Calculated properties

We ran revTPSS on ordered Zr$_{0.5}$Ti$_{0.5}$Ge (R$\bar{3}$m, rhombohedral) (ε_[0001] = +0.8%, uniaxial) and found that its electronic density of states near the Fermi level (within about 0.2 eV) is 0.271 states/eV per atom. We ran PBEsol on a sheet of ScSbSeTe2 (+1% biaxial strain in its plane) (remark: without LO-TO splitting) and found that its highest Γ-point phonon frequency is 246 cm⁻¹. We ran PBE on VNi$_{3}$GeSi$_{3}$ (Pm, monoclinic) and found that its calculated density is 6.163 g cm⁻³, its nearest-neighbor distance averaged over all atoms is 2.359 Å, its unit-cell parameter a is 5.669 Å, its b-axis lattice constant is 2.929 Å, its lattice parameter c is 6.231 Å and its β angle of the conventional unit cell is 90.50 °. When GdCo2Si2 (I4/mmm) (+2.4% uniaxial strain along [001], other dimensions held) is calculated with PBE, the nearest-neighbor distance averaged over all atoms is 2.440 Å, the shortest Gd–neighbor distance in the first coordination shell is 3.050 Å and the maximum first-shell bond length around gadolinium is 3.178 Å. When Pb2ZrRuO6 (P4/mmm) is calculated with PBEsol, the electronic density of states near the Fermi level (within about 0.2 eV) is 0.383 states/eV per atom, the spin polarisation near the Fermi level is -2.22 % and the max. atomic spin moment m$_{s}$ is 0.874 μ_B. We ran GFN1-xTB (tight binding) on an ultrathin sheet of ZrMoS$_{4}$ (biaxial in-plane strain ε = +1.2%) and found that its strain-induced change in total energy is 3.098 meV atom⁻¹ and its mean in-plane 2D stress (positive = tensile) is 1.146 N/m. When an ultrathin sheet of ordered In$_{0.75}$Ga$_{0.25}$S is calculated with HSE06@PBE, the theoretical VBM–CBM gap is 2.77 eV. We ran LDA on ordered TiNCl0.5Br0.5 (Pmm2) (+1.5% biaxial strain in the (001) plane, other dimensions held) (remark: without LO-TO splitting) and found that its highest Γ-point phonon frequency is 639 cm⁻¹. We ran GFN1-xTB (tight binding) on Ti$_{3}$SiO$_{8}$ (Cmmm, orthorhombic) (+1.2% shear deformation between [010] and [100]) (remark: doubtful) and found that its average electron effective mass is 3.09 mₑ. When ordered PbZr$_{0.5}$Ti$_{0.5}$O$_{3}$ (P4mm, tetragonal) (under biaxial strain of +1.6% in the (001) plane, other dimensions fixed) is calculated with PBEsol, the nearest-neighbor distance averaged over all atoms is 2.074 Å, the shortest Pb–neighbor distance in the first coordination shell is 2.499 Å and the maximum first-shell bond length around lead is 2.544 Å. When Cs$_{2}$HgSe$_{2}$ (Pbam, orthorhombic) is calculated with PBE, the average electron effective mass is 0.41 mₑ. When ordered TiSnS$_{3.5}$Se$_{0.5}$ (P3m1, trigonal) (ε_[1$\bar{1}$00] = -1.2%, uniaxial) is calculated with PBE+D3(BJ), the unit-cell parameter a is 3.511 Å, the lattice parameter c is 23.23 Å, the calculated density is 4.231 g cm⁻³, the nearest-neighbor distance averaged over all atoms is 2.494 Å, the shortest Ti–neighbor distance in the first coordination shell is 2.411 Å and the maximum first-shell bond length around titanium is 2.593 Å. When TiGeO$_{4}$ (Cmmm, orthorhombic) ((001) biaxial strain, ε = +1.6%) is calculated with GW (G0W0 from PBE), the theoretical lowest direct bandgap is 2.777 eV. When Y2InGaO6 (P-6m2) is calculated with LDA, the formation energy is -2.94 eV/atom. We ran vdW-DF-cx on TiTaVSi6 (P2) and found that its electronic density of states near the Fermi level (within about 0.2 eV) is 0.291 states/eV per atom. When TiNbGe$_{2}$Si$_{2}$ (C2, monoclinic) ((100) biaxial strain, ε = +0.8%) is calculated with PBE, the unit-cell parameter a is 4.929 Å, the b-axis lattice constant is 8.604 Å, the lattice parameter c is 5.067 Å, the calculated density is 6.085 g cm⁻³, the nearest-neighbor distance averaged over all atoms is 2.608 Å and the shortest Ge–neighbor distance in the first coordination shell is 2.600 Å.